DFT results

- BeZnTe₂(010) [Pna2₁], 8.2 Å thick layer: hybrid DFT (HSE06) ionization potential 5.96 eV
- Sc₂InN₃(010) [Pmmn], 9.1 Å thick layer: DFT (PBEsol) ionization potential 3.98 eV
- MgZn2N2 [P-3m1], (11-20) surface, 6.6 Å film: DFT (LDA) ionization potential 4.74 eV
- CsIF(101) [I4/mmm], 8.5 Å thick layer: r2SCAN+D3(BJ) ionization potential 4.64 eV
- BeZnS2 [Cm], (010) surface, 5.4 Å film: DFT (PBEsol) ionization potential 6.27 eV
- HgPH₃ [P2₁/m], 2D sheet, thickness of 3 layers: vdW-DF-cx ionization potential 4.85 eV
- InAlBP₃(112̄0) [P3m1], 9.3 Å thick layer: hybrid DFT (HSE06) ionization potential 5.47 eV
- La2FePdO6 [R-3], (11-20) surface, 8.5 Å film: r2SCAN+rVV10 (remark: not the ground state) ionization potential 5.33 eV
- RbLiBr₂(100) [Immm], 6.4 Å thick layer: PBEsol+D3 ionization potential 5.73 eV
- TlInF₃(010) [C2/m], 8.7 Å thick layer: DFT (PBEsol) ionization potential 5.64 eV
- MgYCuP₂(112̄0) [P3m1], 4.0 Å thick layer: WC ionization potential 4.06 eV
- PbBiO2Cl [Cmcm], (110) surface, 15.3 Å film: HSEsol ionization potential 6.04 eV
- MgPSe3, sheet: rev-vdW-DF2 ionization potential 6.10 eV
- rock-salt SnTe(112̄0), 17.8 Å thick layer: DFT (r2SCAN) ionization potential 4.44 eV
- CsI₂Br(001) [Pnma], 14.5 Å thick layer: TM ionization potential 6.09 eV
- CoTeMoO6, neutral Mo vacancy in a sheet, 36-atom cell: DFT (r2SCAN) (remark: not the ground state; doubtful) ionization potential 6.10 eV